First-principles data

With transition-state theory on r2SCAN+rVV10, we obtain for tricarbonyl(trimethylenemethane)ruthenium adsorbed on a full inhibitor layer of acetylacetone (enol) (bound by Hacac → C5H7O2* + ½ H2; 2.7 per nm²), less one molecule per cell, on clean Cu(111) (1.48 nm² of surface per supercell) (remark: not checked against measurements; the inhibitors move aside, over an unknown barrier; with estimated vibrations) a log10 of the desorption prefactor of the molecularly adsorbed species in s⁻¹ at 250 °C of 18.1, a decadic logarithm of the molecular desorption rate constant in s⁻¹ at 150 °C of 5.1, a decadic logarithm of the molecular desorption rate constant in s⁻¹ at 250 °C of 7.6 and a decadic logarithm of the molecular desorption rate constant in s⁻¹ at 350 °C of 9.2. Calculations on the reaction MoH(C5H5)2* + H2 → MoH2(C5H5)2* + H* (with that H on an atom that held the fragment, and then MoC10H12 leaves to the gas) on O-MoH(C₅H₅)₂*-modified a-SiO₂ (4.1 OH per square nanometre), the chemisorbed product of O-H* + MoCp2H2 → O-MoH(C₅H₅)₂* + H₂ (1.45 nm² of surface per supercell) with optB88-vdW//r2SCAN+rVV10 (remark: not checked against measurements; an approximate top, which may be no true saddle; one patch of a glass that a learned potential made; the precursor's own reaction is doubtful; the slab has a lower form) yield an activation energy from the adsorbed state of 1.22 eV and a TS energy relative to separated reactants of 1.06 eV.